PbCdTe2 (space group R-3m) by DFT-LDA (remark: without LO-TO splitting) => highest Γ-point phonon frequency 119 cm⁻¹
ordered SnS1.5Se0.5 (space group Imm2) by GGA-PBEsol => cell volume per atom 23.9 Å3/atom
NiRuGe2 (space group P21) by MACE-MPA-0 (machine-learned potential) => lowest optical-branch frequency at the BZ center (negative for an imaginary mode) 98.54 cm⁻¹
B1 ZrN, +3% uniaxial strain along [111], other dimensions held by GGA-PBE (remark: without LO-TO splitting) => highest Γ-point phonon frequency 448 cm⁻¹
GaIn2NAs2 (space group P3m1) by PET-OMAD-S (machine-learned potential) => lowest optical-branch frequency at the BZ center (negative for an imaginary mode) 36.36 cm⁻¹
ordered ZnS0.5Se0.5 (space group P3m1) by HSE06@PBE => calculated VBM–CBM gap 2.57 eV
ordered Hf0.5Ti0.5O2 (space group C2/m), -0.8% biaxial strain in the (001) plane by PET-OMAD-S (machine-learned potential) => strain energy E_s 1.451 meV per atom, ⟨σ_∥⟩ (tension positive) -2.279 GPa
PbSe (space group P63/mmc) by rev-vdW-DF2 => transverse elastic wave velocity in the polycrystal 1.703 km/s, θ_D from elastic constants 182.7 K [measured: PbSe (NaCl type, Fm-3m): transverse speed of sound 1760 m/s; PbSe (cubic, Fm-3m): Debye temperature 138 K (single crystal)]
WN (space group P63mc), +2% uniaxial strain along [0001] by GGA-PBEsol => density of states within about 0.4 eV of the Fermi energy 0.417 states/eV per atom, strain energy E_s 7.033 meV per atom, applied uniaxial stress (σ > 0 for tension) 11.71 GPa
NaLaTi2O6 (space group Amm2) by GGA-PBE => formation energy -3.06 eV/atom
Co2ZnSn (space group P4/mmm), no spin by MS2 (remark: doubtful: it includes the strain energy of another functional's geometry) => energy relative to the ferromagnetically initialized state 94.52 meV per Co atom
CrTiCN (space group P4/mmm), -1% uniaxial strain along [100] by DFT-LDA (remark: not the ground state) => cell volume per atom 8.7 Å3/atom
ZrPt2Se6 (space group P-3m1) by revTPSS => density of states within about 0.2 eV of the Fermi energy 0.151 states/eV per atom
6H-SiC (space group P63mc), +1% biaxial strain in the (10-10) plane by HSE06@PBE => calculated E_g (direct) 4.124 eV [measured: unstrained SiC (cubic, F-43m): smallest direct gap 6.0 eV (300 K)]
VTiHfN3 (space group I4mm), -1.2% biaxial strain in the (001) plane by r²SCAN => density of states within about 0.2 eV of the Fermi energy 0.453 states/eV per atom, strain energy E_s 6.465 meV per atom, ⟨σ_∥⟩ (tension positive) -9.094 GPa
YAlO3 (space group P3m1) by SevenNet-l3i5 (machine-learned potential) => lowest optical-branch frequency at the BZ center (negative for an imaginary mode) 130.7 cm⁻¹
NbScBa2O6 (space group Pmm2) by GGA-PBEsol => mass density 6.043 g cm⁻³, mean NN distance 2.146 Å, cell parameter a 4.092 Å, lattice constant b 8.250 Å, c-axis length 4.140 Å, average distance from the Ba site to its 12 nearest neighbors 2.919 Å
CoMn3N (space group R3m) by DFT-LDA => magnetic moment per atom 0.00 μB/atom
AlSb by GW (G0W0 from PBE) => calculated VBM–CBM gap 1.64 eV [measured: band gap 1.62 eV (cubic, 298 K)]
Mg2BaP2 (space group P-3m1) by HSE06@PBE => calculated E_g (direct) 2.545 eV
Sn2K2Si2O7 (space group P-3m1) by HSE06@PBE => calculated VBM–CBM gap 3.38 eV
wurtzite BN, -2.4% biaxial strain in the (0001) plane by PET-OMAD-S (machine-learned potential) => strain energy E_s 23.01 meV per atom, ⟨σ_∥⟩ (tension positive) -27.27 GPa
GaInPAs (space group Pmm2), +1.2% uniaxial strain along [010] by GGA-PBE => cell parameter a 4.111 Å, lattice constant b 4.188 Å, c-axis length 5.848 Å, mass density 4.791 g cm⁻³, mean NN distance 2.491 Å, minimum distance from As to its nearest neighbors 2.508 Å
Pb2HfSnO6 (space group P4/mmm), at 15 GPa by r²SCAN => cell parameter a 4.012 Å, c-axis length 7.972 Å, mass density 10.45 g cm⁻³, mean NN distance 2.160 Å, minimum distance from Hf to its nearest neighbors 2.006 Å, longest Hf–X distance (X = first-shell neighbor) 2.007 Å